DFT results

Formula & Space group & System & Method & Remark & Mean atomic volume [Å3/atom] \\
\hline
lithium hexafluorophosphate & #225 & - & r²SCAN & - & 11.9 \\
MoSi2Ti & #71 & - & MACE-MPA-0 (machine-learned potential) & - & 14.3 \\
half-Heusler FeTeTi & - & - & PET-OMat-S+D3(BJ) (machine-learned potential) & - & 16.3 \\
Nb2Ta3 & #12 & - & r²SCAN & - & 18.1 \\
Ga4NbTa3 & #8 & - & r²SCAN & - & 16.2 \\
ZrZnGa2 & P4/mmm & - & r²SCAN & - & 16.5 \\
Hg2MgTe5Zn2 & #44 & - & r²SCAN & - & 32.3 \\
CoNiZr2 & #11 & +1% biaxial strain in the (001) plane & EAM (force field) & doubtful: it relaxed to a cell whose proportions differ from the given one's by over 8% & 16.1 \\
BaSrTe2 & R-3m & +3% uniaxial strain along [11-20] & HSE & - & 41.0 \\
AgCuIn2Se2Te2 & #5 & - & optPBE-vdW & - & 30.5 \\
Zn3Te2Cl2 & I213 & - & HSE & - & 26.8 \\
CuMgRhY & #216 & - & PET-OMat-S (machine-learned potential) & - & 18.2 \\